Computed values

Task: estimate the r2SCAN meta-GGA result for Al in Fm-3m (under a constant hydrostatic pressure of 8 GPa, in tension along [111], other stresses relaxed, stress and strain counted from the hydrostatic state) (remark: past the first instability in r2SCAN).
Answer: tensile Cauchy stress σ at a strain of 17.5% 18.0 GPa

Q: What does r2SCAN meta-GGA give for an In atom (bonded to 6 O; to 5 O without the defect; 3.43 Å from the defect) at an O vacancy (charge +2; the missing O was bonded to 4 In; nearest metals In at 2.3 Å, In at 2.4 Å, In at 2.4 Å, Zn at 2.8 Å and In at 3.3 Å) in amorphous oxide with a metal composition of In:Ga:Zn = 1:1:2 (remark: such values missed their lab check, which had only other elements; a learned potential made the glass; includes a lasting rearrangement of the glass; the sign means little, as η is near 1)?
A: The QCC C_Q for In-115 is 259 MHz and the EFG asymmetry parameter η is 0.92.

Q: What does r²SCAN on r²SCAN+rVV10 geometries give for a surface O atom (bonded to 2 In, and to C of the adsorbate; 0.7 Å below the adsorbate-free surface's top heavy atom) beside intact adsorbed HCOOH on hydroxylated bixbyite In2O3(111), with 3.4 bridging OH per nm² (coverage 0.56 per nm²) (remark: at best metastable, as a reacted form is lower)?
A: The ground-state Bader charge of O is -1.23 e and the Bader charge on O in the core-hole state, including the charge of the hole is -0.75 e.

Q: What does PBEsol on HSE06 geometries give for the Cu–Mg complex (Cu_i–Mg_Hf) in monoclinic hafnium dioxide in P2_1/c (charge +2, spin 1/2, about C1 symmetry, nucleus: O with 3 Hf at 2.03 to 2.19 Å, 2.72 Å from the atom with the most spin)?
A: The a_iso(¹⁷O) is -5.70 MHz, the uniaxial hyperfine constant b of the oxygen-17 nucleus (A∥ = a + 2b) is -11.4 MHz, the electric quadrupole interaction constant eQV_zz/h of O-17 is -0.77 MHz and the net spin within the atom's Voronoi cell is 0.072 electrons.

Task: estimate the r2SCAN meta-GGA result for an O vacancy near the interface of amorphous La2O3 on amorphous HfO2 (0.5 Å into the amorphous La2O3 from interface 1, total charge 0, reaction: the O vacancy + H2 → 2 H on its cations) (remark: one path at one site in one model; the start was held apart, and is no minimum; the H2 is bound to the site; not checked against measurements).
Answer: reaction energy (negative = exothermic) -2.39 eV

Task: estimate the r2SCAN meta-GGA result for the Si–F complex (Si_Hf–F_O) in zircon-type hafnium(IV) silicate (lowest-energy structure taken separately for each charge) (remark: not checked against measurements).
Answer: acceptor ionization energy (0/−1) 4.44 eV, pressure coefficient of the energy separation from the VBM up to the (0/-1) level 42 meV/GPa and d(EC − ET)/dp, 0/-1 level -17 meV/GPa

Task: estimate the RPBE//rev-vdW-DF2 result for the SiH(CH3)3* → SiH(CH3)2* + CH3* step on acac-precovered Ru(0001) (2.5 acac nm⁻²) (1.59 nm² cell, acac: acetylacetonate) (remark: the saddle has no imaginary mode on a rigid slab; any barrier to entering the layer is left out; DFT didn't follow the whole path; an earlier saddle may be higher).
Answer: Ea,app (from the gas-phase reactant) 2.02 eV

Q: What does optB86b-vdW give for an antiparallel bilayer of GaSe-type AlSe sliding from AbbA BaaB to AbbA CbbC stacking (stacking listed bottom to top, anions in uppercase) (remark: not checked against measurements; sensitive to the choice of valence shells)?
A: The interlayer binding energy (in AbbA CbbC stacking) is 18.78 meV/Å², the Eb,slide out of AbbA CbbC stacking is 12.74 meV per unit cell, the sliding barrier per area (out of AbbA CbbC stacking) is 1.046 meV/Å², the sliding barrier per unit cell out of AbbA BaaB stacking is 12.67 meV per unit cell and the peak interlayer shear stress (out of AbbA CbbC stacking) is 249 MPa.

Task: estimate the r²SCAN+rVV10 result for a free-standing (001) film of 6 cation layers cut from monoclinic (P21/c) HfO2 (2×1 cell, bare, doped with 1 Al for Hf and 1 F for O per 53 Å² cell, dopants in the second cation layer) (remark: not checked against measurements).
Answer: average effective coordination number of Al 5.0, average nearest-neighbor bond length of Al 1.895 Å, mean Bader charge qB of aluminum 2.52 e, mean number of cations bound to F 2, average nearest-neighbor bond length of F 2.240 Å and mean Bader charge qB of fluorine -0.82 e

Task: estimate the r²SCAN+rVV10 result for the etch step (*O)3SiF + CF3(g) → (*O)2SiF(CF3) + *O• (CF3• breaking the Si-O back bond, from the Si side) on (101)-oriented SiO2 in the alpha-cristobalite phase with 4.9 surface F atoms per nm² (cell area 1.63 nm²) (remark: this method missed its lab check on barriers; a lower path may exist; semilocal DFT tends to lower or remove radicals' barriers).
Answer: activation energy from the adsorbed state 2.57 eV, barrier height relative to the separated reactants 2.36 eV, reverse barrier height 0.15 eV and overall activation energy (maximum energy increase from any state to any subsequent state) 2.57 eV

Q: What does r²SCAN+rVV10//rev-vdW-DF2 give for the reaction cyclo[C(CH2)CCHCHCH]* → cyclo[CCCHCHCH]* + CH2* on Si-terminated ZrSi2(021) (axes c < a < b) (remark: the same calculation in rev-vdW-DF2 missed its lab check; the barrier may be far too high, as the path may not begin at the reactant's lowest pose)?
A: The reaction barrier measured from the adsorbed reactant is 1.49 eV.

Q: What does optB86b-vdW on r²SCAN geometries give for Ag on the Zr site (Ag_Zr) in ZrB2 (zirconium boride) in P6/mmm (Δμi ≤ 0 and vacancy E_f ≥ 0 as the only bounds on the rich limits, no limits from other compounds) (remark: not checked against measurements; may not be converged with the cell's size)?
A: The dissolution energy of Ag from bulk Ag (Zr-rich) is 5.83 eV and the dissolution energy of Ag from bulk Ag (B-rich) is 2.68 eV.